- near-interfacial P_Si defect with H incorporated in HfO$_2$-on-Si(001), 8.5 Å into the Si from interface 1, the upper (001) face of Si against HfO2: HSE06 (remark: one site in one model; this method missed its lab check) isotropic hyperfine constant a$_{iso}$ for P$\bar{3}$1 on the atom carrying the most spin, charge state +1 423.4 MHz